- gas-phase conversion of WO2(NH2)Cl to WO2(NH2)2 via protonolysis by NH3 with release of HCl: ωB97X-D3(BJ) W-N distance (new bond in the first product) 1.95 Å, W-N Mayer bond order (new bond in the first product) 1.13, Hirshfeld charge on the W in the first product 0.82 e, H-Cl distance (new bond in the second product) 1.28 Å, H-Cl Mayer bond order (new bond in the second product) 0.99